{"compound": "monoclinic zirconia", "space_group": "P21/c, #14", "system": "oxygen-site carbon, O site in a shell of 3 Zr, mean radius 2.09 Å, charge states +1 and 0 with net moments of 1 μB and 0 μB respectively, the 0 state being metastable", "method": "HSE06", "remark": "one charge is never the lowest (negative U); the host also self-traps holes; such energies were too low in their lab check", "vertical emission energy if radiative (hole capture at charge 0) [eV]": 2.42, "vertical photoionization energy (hole release from charge +1) [eV]": 4.50}
{"compound": "diamond-cubic Ge", "space_group": "Fd-3m", "system": "As on Ge's site next to Si on Ge's site, at the measured lattice, charge +1, C3v symmetry, local vibrational mode: the 2nd highest of 2, mainly a stretch of As-Si", "method": "r2SCAN", "share of the mode's kinetic energy (on the defect's Si)": 0.78, "share of the mode's kinetic energy (on an As 2.44 Å from the defect's Si)": 0.12, "share of the mode's kinetic energy (on a Ge 2.41 Å from the defect's Si, the highest in share of 3 such)": 0.03, "share of the mode's kinetic energy (on a Ge 2.41 Å from the defect's Si, the 2nd highest in share of 3 such)": 0.03, "share of the mode's kinetic energy (on a Ge 2.41 Å from the defect's Si, the 3rd highest in share of 3 such)": 0.03, "angle of the motion from a ⟨111⟩ direction (for the defect's Si) [degrees]": 0}
{"compound": "α-cristobalite SiO2(101) with 4.9 single silanols per nm²", "system": "band of the skeletal bend at CH bonded to two C and Ir (mixed with the antisymmetric Ir-C stretch of CH bonded to two C and Ir; the lower in wavenumber of 2 such; one mode per cell) at the reacting site after the step O-H* + Ir(EtCp)(cod) → O-Ir(cod)* + EtCpH (cod = 1,5-cyclooctadiene), 1.6 nm² cell", "method": "r2SCAN+rVV10", "remark": "not checked against measurements; the product may have lower forms", "infrared intensity (per cell, field normal to the surface) [km/mol]": 0.1}
{"compound": "sapphire (alumina)", "system": "tantalum in an interstitial position, charge 0, spin 1/2, about C1 symmetry, nucleus: Al with 5 O at 1.84 to 2.09 Å, 2.58 Å from the atom with the most spin", "method": "r2SCAN on HSE06 geometries", "quadrupole coupling eQVzz/h of ²⁷Al [MHz]": -15.2, "net spin on the atom (in its Voronoi cell) [electrons]": -0.003}
{"compound": "reaction Al(N(CH3)2)(iPr-amd)* → Al(N(CH3)2)* + iPr-amd* on Al-terminated NiAl(100)", "system": "iPr-amd: N,N'-diisopropylacetamidinate", "method": "RPBE//rev-vdW-DF2", "activation barrier from the adsorbed reactant [eV]": 0.41}
{"compound": "Si(001)-2×1 surface without adsorbates", "system": "band of the antisymmetric Si-Cl stretch of Cl bonded to Si (one mode per cell) at the reacting site after the step SiH2Cl2(g) → SiHCl2* + H* (at the two atoms of one dimer (bare Ge and bare Ge)), lateral cell size 2.4 nm²", "method": "PBEsol", "remark": "not checked against measurements; the product may have lower forms", "infrared intensity (per cell, field normal to the surface) [km/mol]": 0.4}
{"compound": "interfacial V at coincident Mo(001)/TiN(001)", "system": "most stable solute position, Γ = 1/0.79 atoms/nm², 8:9 interface supercell, twisted by 45°, TiN lattice strained -0.7% and -0.7%", "method": "r2SCAN", "remark": "an idealized interface, with no sites tried inside the TiN", "shortest V-N distance from the solute [Å]": 1.94, "shortest V-Mo distance from the solute [Å]": 2.49, "Bader charge of the V solute [e]": 0.64, "Hirshfeld magnetic moment of the V solute [μB]": 0.00, "Voronoi volume of the V solute [Å³]": 14.3}
{"compound": "the aqueous oxidation of the Si-As bond of SiF3-AsH2 (a cluster model of arsenic-doped silicon) by peracetic acid", "system": "3 further explicit waters, etchant at 1 mol/L, an alternative to the lowest path found, multistep oxidation", "method": "PBE0-D3(BJ)/SMD//B3LYP-D4", "remark": "this method missed its lab check; rough, as a constrained structure stands in for a saddle", "Gibbs energy barrier at 25 °C (largest rise from the reactants or any minimum reached first) [kJ/mol]": 66.9}
{"compound": "w-aluminum nitride", "system": "defect pair of aluminum-site boron and aluminum-site germanium, charge state +1", "method": "r2SCAN", "Bader charge of Al (one atom 3.8 Å from the defect's centre) [e]": 2.41, "Bader charge of Al (mean over 2 atoms 4.0 Å from the defect's centre) [e]": 2.41, "Bader charge of Al (mean over 2 atoms 4.3 Å from the defect's centre) [e]": 2.41}
{"compound": "dissociation of adsorbed SiHBr3 into adsorbed SiHBr2 and Br on W(110)", "method": "RPBE//rev-vdW-DF2", "remark": "it probably has a faster way to split; the reactant is unbound in this method, so this means little", "activation barrier from the adsorbed reactant [eV]": 0.07}
{"compound": "amorphous oxide of In and Ga in the atomic ratio 1:5", "system": "In atom (bonded to 5 O; 3.67 Å from the defect) at an O vacancy (charge 0; the missing O was bonded to 1 In and 2 Ga; nearest metals Ga at 1.4 Å, In at 1.7 Å, Ga at 2.6 Å, Ga at 3.5 Å and Ga at 3.5 Å)", "method": "LAK on r2SCAN geometries", "remark": "such values missed their lab check, which had only other elements; a learned potential made the glass; includes a lasting rearrangement of the glass", "quadrupole coupling C_Q of ¹¹⁵In [MHz]": 160}
{"compound": "ZnTe", "space_group": "F-43m", "system": "vacancy of Te, net spin 1 μB at charge +1 and 0 μB at charge 0", "method": "HISS", "remark": "one charge is never the lowest (negative U); such values missed their lab check", "relaxation energy (charge 0, from the geometry of charge +1) [eV]": 1.32}
{"compound": "BN", "space_group": "F-43m", "system": "Mg on B's site, net spin 2 μB at charge +1 and 1 μB at charge 0", "method": "DD-r2SCAN", "remark": "the carrier changes its orbital on the way; from an extrapolated curve; such barriers missed their lab check, and real ones can be far lower", "classical capture barrier from the configuration-coordinate curves (hole capture at charge 0) [eV]": 0.00, "Marcus capture barrier (hole capture at charge 0) [eV]": 0.00}
{"compound": "titanium trialuminide", "space_group": "I4/mmm, #139", "system": "P_i diffusion, P kicks out Al and occupies its site en route, direction of slowest transport, parallel to the (001) plane", "method": "PBEsol + harmonic transition-state theory on rescaled r2SCAN geometries and vibrations", "remark": "not checked against measurements; most of the impurity would be trapped at vacancies, so a measured diffusivity would be lower", "log10 of the diffusivity in m²/s (100 °C)": -23.6, "log10 of the diffusivity in m²/s (400 °C)": -15.7, "log10 of the diffusivity in m²/s (800 °C)": -12.0, "activation energy of diffusion (Arrhenius slope at 400 °C) [eV]": 1.33, "log10 of the diffusion prefactor D0 in m²/s (400 °C)": -5.8}
{"compound": "reaction of the HF2⁻ anion with SiF3–OSi(OH)3 (model compound for SiO2) that cleaves the Si–O linkage in water", "system": "explicit solvation by 6 further H2O, 1 mol dm⁻³ etchant, associative mechanism as an alternative to the lowest route found", "method": "LC-ωPBE-D3(BJ)/SMD//B3LYP-D4", "remark": "this method missed its lab check; rough, as a constrained structure stands in for a saddle", "Gibbs energy barrier at 25 °C (largest rise from the reactants or any minimum reached first) [kJ/mol]": 39.0}
{"compound": "porous organosilicate glass (SiCOH) with two methyl groups to three Si (modelled as Si27C18O45H54)", "system": "reaction Si-O + CH3OH → Si-OCH3 + H-O of one molecule with one Si-O bond, at one 1.63 Å bond picked for a low product, with the attacked Si bonded to 3 O and 1 C, and the leaving O to 2 Si at an angle of 138° to the bond, in the product", "method": "r2SCAN+rVV10", "remark": "the glass is a bond-switching model", "Bader charge of the attacked Si [e]": 3.14, "Bader charge of the leaving O [e]": -1.48, "Bader charge of the molecule's O [e]": -1.39, "Bader charge of the transferred H [e]": 0.66}
{"compound": "amorphous oxide of In and Zn in the atomic ratio 2:1", "system": "Zn atom (bonded to 4 O; 3.87 Å from the defect) at an O vacancy (charge 0; the missing O was bonded to 3 In and 1 Zn; nearest metals Zn at 1.8 Å, In at 1.8 Å, In at 2.5 Å, In at 2.7 Å and Zn at 3.8 Å)", "method": "r2SCAN", "remark": "not checked against measurements; a learned potential made the glass; with the core hole its sign may differ", "initial-state Zn 1s binding-energy shift (relative to its element's mean in the defect-free film) [eV]": -0.30, "initial-state Zn 1s binding-energy shift (relative to the same atom without the defect) [eV]": -0.07}
{"compound": "bare 4H-SiC(11-20)", "system": "O atom (bonded to H and C, and to Si of the surface) of intact adsorbed MeOH, coverage 0.93 per nm²", "method": "r2SCAN on r2SCAN+rVV10 geometries", "remark": "at best metastable, as a reacted form is lower", "Bader charge of O (ground state) [e]": -1.35, "Bader charge of O (with the core hole, counting its charge) [e]": -0.86, "adsorbate's gain of Bader electrons with the core hole (which overstates the charge transfer)": 0.28}
{"compound": "tantalum disilicide", "space_group": "P6222, #180", "system": "N_i diffusion", "method": "PBEsol on rescaled r2SCAN geometries", "remark": "not checked against measurements; a lower path may have been missed", "migration barrier for diffusion in three dimensions (without zero-point energy) [eV]": 1.06, "migration barrier for diffusion in three dimensions (with zero-point energy from r2SCAN) [eV]": 1.02}
{"compound": "amorphous oxide of Ga and Zn in the atomic ratio 2:1", "system": "O atom (neighbours Ga at 1.87 Å (which has 4 O), Ga at 1.91 Å (4 O), Zn at 1.94 Å (4 O); 2.72 Å from the defect) at an O vacancy holding one H (charge 0; as H on metal; the missing O was bonded to 2 Ga and 1 Zn; nearest metals Ga at 1.6 Å, Zn at 1.8 Å, Ga at 3.0 Å, Zn at 3.3 Å and Ga at 3.4 Å)", "method": "HSE06 on r2SCAN geometries", "remark": "not checked against measurements; a learned potential made the glass; this form is never the stable one in HSE06", "isotropic ¹⁷O hyperfine coupling [MHz]": -115, "principal ¹⁷O hyperfine value (smallest in size) [MHz]": -100, "principal ¹⁷O hyperfine value (middle in size) [MHz]": -101, "principal ¹⁷O hyperfine value (largest in size) [MHz]": -143}
{"compound": "an O vacancy with added H near the interface of Al2O3 on GaN(0001)", "system": "1.1 Å into the amorphous Al2O3 from interface 2, the N face, (000-1), of GaN against Al2O3", "method": "r2SCAN", "remark": "one site in one model; one charge is only metastable; the passivant doesn't stay bonded at the defect; includes a wider rearrangement of the stack; its depth differs with its charge; the same calculation in HSE06 missed its lab check", "transition level above valence band of GaN (+2/+1) [eV]": -0.06, "transition level above valence band of GaN (+1/0) [eV]": 3.00, "transition level above valence band of GaN (+1/-1) [eV]": 2.81, "transition level above valence band of GaN (0/-1) [eV]": 2.63}
{"compound": "ZrSiO4", "space_group": "I41/amd", "system": "interstitial Ta, in the lowest form on its migration path", "method": "r2SCAN", "remark": "not checked against measurements", "relaxation volume (charge +2, Fermi level at the valence band top) [Å³]": 16.0, "relaxation volume (charge +2, Fermi level at the conduction band bottom) [Å³]": 24.8}
{"compound": "amorphous In-Ga-Zn-O (In:Ga:Zn = 1:3:6)", "system": "O atom (bonded to 1 Ga and 2 Zn; 2.68 Å from the defect) at an O vacancy holding one H (charge -1; as H on metal; the missing O was bonded to 4 Zn; nearest metals Zn at 1.6 Å, Zn at 1.8 Å, Zn at 1.8 Å, Zn at 2.3 Å and Zn at 3.1 Å)", "method": "HSE06 on r2SCAN geometries", "remark": "such values missed their lab check; a learned potential made the glass; metals trap two of the electrons, and in HSE06 such forms are almost never as stable as charge +1", "quadrupole coupling C_Q of ¹⁷O [MHz]": 3.61}
{"compound": "m-hafnium oxide", "system": "defect pair of oxygen-site nitrogen and hafnium-site scandium, charge +1, spin 1/2, on the O site with 3 Hf at a mean 2.08 Å, about C1 symmetry, nucleus: Hf with 7 O at 2.07 to 2.26 Å, 3.1 Å from the atom with the most spin", "method": "PBEsol on HSE06 geometries", "remark": "the isotropic part lacks core polarization", "isotropic ¹⁷⁷Hf hyperfine coupling a [MHz]": 21.2, "axial ¹⁷⁷Hf hyperfine coupling b (A∥ = a + 2b) [MHz]": 1.88}
{"compound": "the reaction Mo(CH2CHCHCH2)2* → Mo(CH2CHCHCH2)(CH2CHCHCH)* + H* on Mo(110)", "method": "RPBE//rev-vdW-DF2", "activation barrier from the adsorbed reactant [eV]": 0.62}
{"compound": "gas-phase silylation Pt(CH3)2(cod) + Si2Cl6 → Pt(SiCl3)(CH3)(cod) + SiCl3CH3", "system": "cod: 1,5-cyclooctadiene", "method": "ωB97X-D3(BJ)", "Pt-C distance (reacting bond in the first reactant) [Å]": 2.06, "Pt-C Mayer bond order (reacting bond in the first reactant)": 0.93, "Hirshfeld charge on the Pt in the first reactant [e]": 0.36, "Si-Si distance (reacting bond in the second reactant) [Å]": 2.31, "Si-Si Mayer bond order (reacting bond in the second reactant)": 0.90, "Hirshfeld charge on the Si at the reaction site in the second reactant [e]": 0.24}
{"compound": "amorphous oxide of In and Ga in the atomic ratio 1:1", "system": "In atom (bonded to 5 O; to 6 O without the defect; 2.58 Å from the defect) at an O vacancy (charge 0; the missing O was bonded to 3 In and 1 Ga; nearest metals In at 1.7 Å, Ga at 1.8 Å, In at 2.2 Å, In at 2.6 Å and Ga at 3.0 Å)", "method": "r2SCAN", "remark": "such values missed their lab check, which had only other elements; a learned potential made the glass", "quadrupole coupling C_Q of ¹¹⁵In [MHz]": 174, "field-gradient asymmetry η": 0.65}
{"compound": "gaseous Ti(NH2)(NMe2)2", "system": "name: amidobis(dimethylamido)titanium", "method": "G0W0@ωB97X-D3(BJ)//ωB97X-D3(BJ)", "remark": "not checked against measurements", "binding energy of occupied level 13 (counted from the highest, with levels of like energy grouped) [eV]": 15.3, "binding energy of occupied level 14 (counted from the highest, with levels of like energy grouped) [eV]": 15.7, "binding energy of occupied level 15 (counted from the highest, with levels of like energy grouped) [eV]": 15.8, "binding energy of occupied level 16 (counted from the highest, with levels of like energy grouped) [eV]": 19.7, "binding energy of occupied level 17 (counted from the highest, with levels of like energy grouped) [eV]": 22.7, "binding energy of occupied level 18 (counted from the highest, with levels of like energy grouped) [eV]": 25.3}
{"compound": "beta-Si3N4", "space_group": "P63/m", "system": "C on Si's site next to a vacancy of N, on the N site with 3 Si neighbours at a mean 1.74 Å, net spin 1 μB at charge -2 and 0 μB at charge -3, in a metastable form at charge -2", "method": "HSE06", "remark": "it has rearranged away from the named sites; the same atoms are lower as another defect; such energies were too low in their lab check", "vertical emission energy if radiative (electron capture at charge -2) [eV]": 1.02, "vertical photoionization energy (electron release from charge -3) [eV]": 3.30, "vertical emission energy if radiative (hole capture at charge -3) [eV]": 2.47, "vertical photoionization energy (hole release from charge -2) [eV]": 4.75}
{"compound": "C54 TiSi2(001)/Ru(0001) coincidence interface with Mn at a substitutional Si site", "system": "0.79 nm² of interface per impurity atom, 1:3 surface cell coincidence, in-plane misorientation 29.9°, Ru slab strained by 2% and 1.4%, a axis shortest and c axis longest", "method": "RPBE", "remark": "the same calculation in r2SCAN missed its lab check; an idealized interface, with no sites tried inside the Ru; the conductor would break within itself first", "Rice-Wang change in the work of separation per solute atom (negative if embrittling) (solute on the TiSi2 fracture surface) [eV]": -0.79}
{"compound": "Mn diffusion along the coincidence interface between Rh (111) and the Al-terminated (0001) face of α-Al2O3", "system": "3:1 coincidence cell, rotation angle 30°, Al2O3 strained by -2.2% and -2.2%", "method": "RPBE", "remark": "the same calculation in r2SCAN missed its lab check; an idealized interface; the cell's two interfaces act on each other across the thin layer", "migration barrier of the pair of substitutional Mn and a vacancy on Rh sites (along [-101]) [eV]": 1.49, "migration barrier of the pair of substitutional Mn and a vacancy on Rh sites (along [1-21]) [eV]": 1.49, "migration barrier of the Mn interstitial or interstitialcy (along [-101]) [eV]": 1.34, "migration barrier of the Mn interstitial or interstitialcy (along [1-21]) [eV]": 1.34}
{"compound": "Hf0.5Zr0.5O2/SiO2 on Si(001)", "system": "O atom (bonded to 3 Si at 1.77 to 1.82 Å; 4.4 Å from the defect's centre; at the Si/SiO2 interface at the channel's lower face) at an O vacancy (charge +2; 2.3 Å into the amorphous SiO2 from the SiO2/Hf0.5Zr0.5O2 interface nearest the channel's lower face) in a stack", "method": "HSE06 ΔSCF", "remark": "atoms' shifts narrowly missed their lab check; one small model of the interface; includes a wider rearrangement of the stack; atoms move off their sites", "core-level O 1s binding-energy shift (relative to the mean line inside the amorphous SiO2 on the channel's upper face without the defect) [eV]": 0.99}